Task: estimate the DFT (r2SCAN) result for substitutional tantalum on the gallium site (Ta_Ga) in corundum-type gallia (charge state +2).
Answer: distance between Ta and its 3 nearest O neighbours 1.91 Å, Ta–O stretching force constant for the 3 nearest O neighbors 16.1 eV/Å², 4th to 6th shortest Ta–O interatomic distance 2.07 Å and bond-stretching force constant k between Ta and its 4th through 6th closest O atoms 5.4 eV/Å²

Task: estimate the DFT (PBEsol) result for substitutional tantalum on the zinc site (Ta_Zn) in wurtzite zinc(II) oxide (space group P63mc) (charge state +3).
Answer: distance between Ta and its 4 nearest O neighbours 1.88 Å and Ta–O stretching force constant for the 4 nearest O neighbors 24.1 eV/Å²

Q: What does hybrid DFT (HSE06) give for substitutional tantalum on the tin site (Ta_Sn) in cassiterite (stannic oxide) (charge state +1)?
A: The distance between Ta and its 4 nearest O neighbours is 1.99 Å, the Ta–O stretching force constant for the 4 nearest O neighbors is 7.4 eV/Å², the 5th to 6th shortest Ta–O interatomic distance is 2.00 Å and the bond-stretching force constant k between Ta and its 5th through 6th closest O atoms is 5.7 eV/Å².

Q: What does DFT (r2SCAN) give for Ta on Hf's site in monoclinic HfO2 (space group P21/c) (charge +1)?
A: The separation between tantalum and its 7th closest neighboring oxygen atom is 2.19 Å and the Ta–O stretching force constant for the 7th nearest O atom is -0.8 eV/Å².